Simulation summary

At the DFT-HSE06 level, a (010)-oriented surface of Al2AsInP2 in Cm (10.0 Å thick film) shows a surface formation energy of 0.8 J m-2.
According to DFT-PBEsol, an I atom occupying a Te lattice site in In2Te in P-3m1 (substituted fraction x = 1/9) (remark: doubtful) has an average DOS within approximately ±0.4 eV of the Fermi level of 0.315 states/eV per atom.